DFT results

| crystal | space group | case | theory | remark | log10 of the solubility in Cl atoms per host atom (100 °C) | log10 of the solubility in Cl atoms per host atom (400 °C) | log10 of the solubility in Cl atoms per host atom (800 °C) |
|---|---|---|---|---|---|---|---|
| TaB2 | P6/mmm | interstitial Cl, under 1 bar each of HCl and H2, if no compound forms | r2SCAN meta-GGA | not checked against measurements; the real crystal is probably full of vacancies, unlike this ideal one; the small cell strains the interstitial, raising its energy | -170.3 | -96.9 | -62.8 |
| HfC (hafnium(IV) carbide) | Fm-3m, No. 225 | Cl interstitial (Cl$_{i}$), Cl kicks out one C and occupies its site, Cl$_2$ partial pressure of 1 bar, neglecting compound formation | PBEsol on rescaled r2SCAN geometries | not checked against measurements | -61.6 | -35.8 | -23.8 |